r2SCAN gives a neutral missing oxygen atom (VO) in RaZn(CO$_{3}$)$_{2}$ (space group R$\bar{3}$) (O-rich) a defect formation enthalpy ΔH$_{f}$ of 4.4 eV.
r2SCAN predicts that a neutral missing strontium atom (VSr) in Sr$_{2}$Au$_{3}$Ga$_{2}$ (space group Cmcm) (Sr-rich) has a defect formation enthalpy ΔH$_{f}$ of 2.4 eV.
r2SCAN gives a neutral missing oxygen atom (VO) in α-quartz silicon(IV) oxide (space group P3$_{2}$21) (O-rich) a defect formation enthalpy ΔH$_{f}$ of 5.7 eV.
r2SCAN gives a neutral missing selenium atom (VSe) in AgCuGa$_{2}$Se$_{4}$ (space group I$\bar{4}$) (Se-rich) a defect formation enthalpy ΔH$_{f}$ of 2.4 eV.
r2SCAN gives a neutral missing aluminum atom (VAl) in La$_{2}$Ag$_{5}$Al$_{5}$ (space group Pmmm) (Al-rich) a defect formation enthalpy ΔH$_{f}$ of 1.6 eV.
r2SCAN predicts that a neutral missing nitrogen atom (VN) in Hf$_{6}$ON (space group R$\bar{3}$) (N-rich) has a defect formation enthalpy ΔH$_{f}$ of 3.9 eV.
r2SCAN gives a neutral N vacancy in La3Ir2B2N3 (space group I4/mmm) (N-rich) a defect formation enthalpy ΔH$_{f}$ of 2.9 eV.
r²SCAN+rVV10 gives a neutral missing bismuth atom (VBi) in BaBiAs$_{2}$ (space group C2/m) (Bi-rich) a defect formation enthalpy ΔH$_{f}$ of 1.2 eV.
r2SCAN gives a neutral O vacancy in ilmenite-type ZnTiO3 (space group R-3) (O-rich) a defect formation enthalpy ΔH$_{f}$ of 5.4 eV.
r2SCAN gives a neutral missing oxygen atom (VO) in Y$_{3}$Fe$_{2}$Ga$_{3}$O$_{12}$ garnet (O-rich) a defect formation enthalpy ΔH$_{f}$ of 4.7 eV.
r2SCAN gives a neutral missing sulfur atom (VS) in Sc$_{7}$SiS$_{5}$ (space group Cmcm) (S-rich) a defect formation enthalpy ΔH$_{f}$ of 4.3 eV.
r²SCAN+rVV10 predicts that a neutral missing selenium atom (VSe) in AgCd$_{2}$AlSe$_{4}$ (space group I$\bar{4}$2m) (Se-rich) has a defect formation enthalpy ΔH$_{f}$ of 2.9 eV.
r2SCAN predicts that a neutral N vacancy in LuZr2N3 (space group C2/m) (N-rich) has a defect formation enthalpy ΔH$_{f}$ of 4.0 eV.
r2SCAN predicts that a neutral N vacancy in Sr4ZrN4 (space group P-1) (N-rich) has a defect formation enthalpy ΔH$_{f}$ of 2.4 eV.
r2SCAN gives a neutral N vacancy in Zr3MoN6 (space group Cmc21) (N-rich) a defect formation enthalpy ΔH$_{f}$ of 2.5 eV.
r2SCAN gives a neutral N vacancy in Zr3GaN (space group Cmcm) (N-rich) a defect formation enthalpy ΔH$_{f}$ of 4.9 eV.
r2SCAN gives a neutral missing titanium atom (VTi) in TiRhCu$_{2}$ (space group I4/mmm) (Ti-rich) a defect formation enthalpy ΔH$_{f}$ of 2.5 eV.
r2SCAN predicts that a neutral O vacancy in 2H-BaNiO3 (space group P63/mmc) (O-rich) has a defect formation enthalpy ΔH$_{f}$ of 2.2 eV.
r2SCAN predicts that a neutral missing copper atom (VCu) in Cu$_{2}$HgIn$_{2}$S$_{5}$ (space group C222$_{1}$) (Cu-rich) has a defect formation enthalpy ΔH$_{f}$ of 0.8 eV.
r2SCAN gives a neutral missing oxygen atom (VO) in CuNi$_{2}$O$_{4}$ (space group P$\bar{1}$) (O-rich) a defect formation enthalpy ΔH$_{f}$ of 2.1 eV.
r2SCAN gives a neutral missing gallium atom (VGa) in Au$_{2}$Ga$_{2}$Sb (space group P6$_{3}$/mmc) (Ga-rich) a defect formation enthalpy ΔH$_{f}$ of 0.6 eV.
r2SCAN gives a neutral missing zinc atom (VZn) in Ni$_{3}$Zn (space group Pm$\bar{3}$m) (Zn-rich) a defect formation enthalpy ΔH$_{f}$ of 2.4 eV.
r2SCAN gives a neutral missing strontium atom (VSr) in SrPdGa$_{3}$ (space group Cmcm) (Sr-rich) a defect formation enthalpy ΔH$_{f}$ of 3.5 eV.
r2SCAN predicts that a neutral missing silicon atom (VSi) in Si$_{2}$BP (space group I$\bar{4}$2d) (Si-rich) has a defect formation enthalpy ΔH$_{f}$ of 3.8 eV.